Computed values

PET-MAD-S 1.6+D3(BJ) (machine-learned potential) gives YAgSe2 (space group P3m1) a lowest optical phonon at the zone centre (negative if imaginary) of 59.16 cm⁻¹.

HSE predicts that tetragonal HfZr2Au (space group P4/mmm) has a lowest optical phonon at the zone centre (negative if imaginary) of 73.77 cm⁻¹.

HSE gives hexagonal VSe (space group P6_3/mmc) ((0001) in-plane biaxial strain of -2.4%, no out-of-plane cell relaxation) (remark: not the ground state) a lowest optical phonon at the zone centre (negative if imaginary) of 167.7 cm⁻¹.

HSE predicts that monoclinic Ba3In2As3P (space group C2) (pressure: 3 GPa) has a lowest optical phonon at the zone centre (negative if imaginary) of 45.22 cm⁻¹.

r²SCAN predicts that tetragonal CuInSiSe4 (space group I-4) has a lowest optical phonon at the zone centre (negative if imaginary) of 62.77 cm⁻¹, a mean lattice thermal conductivity at 300 K of 4.946 W/(m K), a lattice thermal conductivity across the c axis at 300 K of 4.375 W/(m K), a lattice thermal conductivity along the c axis at 300 K of 6.086 W/(m K) and a mean lattice thermal conductivity at 300 K with a single isotope of each element of 4.995 W/(m K).

SevenNet-l3i5 (machine-learned potential) predicts that CsLiSO4 (space group F-43m) has a lowest optical phonon at the zone centre (negative if imaginary) of 33.48 cm⁻¹.

PET-OMAD-S (machine-learned potential) predicts that hexagonal HfAlSi (space group P-62m) has a lowest optical phonon at the zone centre (negative if imaginary) of 106.4 cm⁻¹.

MACE-MPA-0 (machine-learned potential) gives tetragonal ordered ZnSn0.5Si0.5As2 (space group I-42m) a lowest optical phonon at the zone centre (negative if imaginary) of 72.57 cm⁻¹.